crystal & case & method & remark & result \\
\hline
Ti in place of one Si atom in the top plane of the Si/Ti-terminated C54-TiSi2(131) surface & lattice parameters a < b < c & BEEF-vdW on rescaled rev-vdW-DF2 geometries & the same calculation in rev-vdW-DF2 missed its lab check on pure metals & substitution energy (Ti taken from solid Ti, Si returned to solid Si) 0.92 eV; segregation energy (from the like site 4.6 Å deep, negative if this site is favored) 0.07 eV \\
Sb-doped Al(111) (one substitutional dopant, site 4.7 Å below the surface) & - & r²SCAN+rVV10 on rescaled rev-vdW-DF2 geometries & the same calculation in rev-vdW-DF2 missed its lab check on pure metals & substitution energy (Sb taken from gaseous SbH3 minus 3/2 H2, Al returned to solid Al) -0.10 eV \\
Si-terminated (112) slab of tetragonal WSi2 with Hf substituted at one Si site 0.5 Å below the surface & - & BEEF-vdW on rescaled rev-vdW-DF2 geometries & the same calculation in rev-vdW-DF2 missed its lab check on pure metals & substitution energy (Hf taken from solid Hf, Si returned to solid Si) 0.06 eV; segregation energy (from the like site 4.4 Å deep, negative if this site is favored) -1.25 eV \\
Al on Ta's site in amorphous Ta50N32O18 & mean over sites & RPBE on r²SCAN geometries & not checked against measurements; a learned potential made the glass & substitution energy (against bulk Al and bulk Ta) 0.22 eV \\
Sn-substituted RhAl(110) (one Al replaced in the terminating Al/Rh plane) & - & BEEF-vdW on rescaled rev-vdW-DF2 geometries & the same calculation in rev-vdW-DF2 missed its lab check on pure metals & substitution energy (Sn taken from solid α-Sn, Al returned to solid Al) -0.02 eV; segregation energy (from the like site 4.3 Å deep, negative if this site is favored) -2.16 eV \\
W-doped Mo(111) (one substitutional dopant, site 0.7 Å below the surface) & - & BEEF-vdW on rescaled rev-vdW-DF2 geometries & the same calculation in rev-vdW-DF2 missed its lab check on pure metals & substitution energy (W taken from solid W, Mo returned to solid Mo) 0.13 eV; segregation energy (from the like site 5.2 Å deep, negative if this site is favored) 0.11 eV \\
Pt in place of one Ni atom 1.4 Å below the Al-terminated NiAl(100) surface & - & r²SCAN+rVV10 on rescaled rev-vdW-DF2 geometries & the same calculation in rev-vdW-DF2 missed its lab check on pure metals; the clean slab may be magnetic & substitution energy (Pt taken from solid Pt, Ni returned to ferromagnetic solid Ni) -0.67 eV \\
Pt-doped Pd(100) (one substitutional dopant, site 1.9 Å below the surface) & - & r²SCAN+rVV10 on rescaled rev-vdW-DF2 geometries & the same calculation in rev-vdW-DF2 missed its lab check on pure metals & substitution energy (Pt taken from solid Pt, Pd returned to solid Pd) -0.09 eV; segregation energy (from the like site 3.9 Å deep, negative if this site is favored) 0.02 eV \\
substitutional Cl at the Co site 2.1 Å below the Al/Co-terminated CoAl(110) surface & Cl shifts off the site during geometry optimization & RPBE on rescaled rev-vdW-DF2 geometries & the same calculation in rev-vdW-DF2 missed its lab check on pure metals & substitution energy (Cl taken from gaseous HCl minus ½ H2, Co returned to ferromagnetic solid Co) 4.16 eV; segregation energy (from the like site 4.1 Å deep, negative if this site is favored) -1.18 eV \\
substitutional Pt on one Al site 4.7 Å below the Al-terminated θ-CuAl2(001) surface & - & rev-vdW-DF2 & this method missed its lab check on pure metals & substitution energy (Pt taken from solid Pt, Al returned to solid Al) -1.01 eV \\
N in place of one Ir atom in the top plane of the stepped Ir(211) surface & N relaxes off the site & r²SCAN+rVV10 on rescaled rev-vdW-DF2 geometries & the same calculation in rev-vdW-DF2 missed its lab check on pure metals & substitution energy (N taken from gaseous NH3 minus 3/2 H2, Ir returned to solid Ir) 1.07 eV; segregation energy (from the like site 4.6 Å deep, negative if this site is favored) -3.66 eV \\
single Si-for-Ta substitution 0.9 Å deep in the N-terminated ε-TaN(10-11) slab & - & r²SCAN+rVV10 on rescaled rev-vdW-DF2 geometries & the same calculation in rev-vdW-DF2 missed its lab check on pure metals & substitution energy (Si taken from solid Si, Ta returned to solid Ta) 1.86 eV; segregation energy (from the like site 3.3 Å deep, negative if this site is favored) -0.97 eV \\